{"formula": "gaseous Pt(PF3)2⁺", "case": "doublet, cation of: bis(trifluorophosphine)platinum", "xc": "ωB97X-D3(BJ)", "Pt–P distance (center to ligand) [Å]": 2.292, "∠P–Pt–P [degrees]": 180}
{"formula": "gaseous Pt(PF3)3", "case": "name: tris(trifluorophosphine)platinum", "xc": "ωB97X-D3(BJ)", "Pt–P distance (center to ligand) [Å]": 2.216, "∠P–Pt–P [degrees]": 120}
{"formula": "gaseous Pt(PF3)⁻", "case": "doublet, anion of: (trifluorophosphine)platinum", "xc": "ωB97X-D3(BJ)", "distance between the platinum and phosphorus atoms [Å]": 2.056}
{"formula": "gaseous Pt(PF3)4", "xc": "PBE0-D3(BJ)", "platinum-phosphorus bond length (central atom to ligand atom) [Å]": 2.226, "IAO charge on the central Pt [e]": 0.20, "atoms-in-molecules (AIM) charge of the central Pt [e]": -0.48}